DFT results

At the r²SCAN level, polar orthorhombic (Pca21) ZrO2 with Ca on 6.25% of the cation sites and Nb on 12.5% of the cation sites (stress-free, one quasi-random Zr26Nb4Ca2O64 cell, uniform polarization reversal with oxygen crossing the cation planes, through Pbcm) (remark: the same calculation in r2SCAN+rVV10 missed its lab check; real films switch at far lower fields) shows a forward intrinsic coercive field (maximum-slope estimate from the switching path) of 14.4 MV/cm and a backward-switching intrinsic Ec, from the steepest gradient of the energy–polarization path of 17.6 MV/cm.
At the GGA-PBEsol level, polar orthorhombic (Pca21) Hf0.5Zr0.5O2 with Be on 3.12% of the cation sites and compensating vacancies on 1.56% of the O sites ((111) film at -2% biaxial strain, one quasi-random Zr16Hf15BeO63 cell, uniform polarization reversal with the polar and spacer layers swapping roles) (remark: the same calculation in r2SCAN+rVV10 missed its lab check; real films switch at far lower fields) shows a forward intrinsic coercive field (maximum-slope estimate from the switching path) of 9.4 MV/cm and a backward-switching intrinsic Ec, from the steepest gradient of the energy–polarization path of 5.9 MV/cm.